First-principles data

Sn4PTe2Se (space group P2/m)
functional: r2SCAN+rVV10
DOS at EF with SOC: 0.33 per eV per atom

Pd-Sn compound PdSn (space group P6_3/mmc)
functional: r²SCAN
DOS at EF with SOC: 0.45 per eV per atom

SrPdBi2 (space group P4/nmm)
functional: r2SCAN+rVV10
DOS at EF with SOC: 0.53 per eV per atom

La-Au-In compound La3Au2In4 (space group C2/m)
functional: r²SCAN
DOS at EF with SOC: 0.58 per eV per atom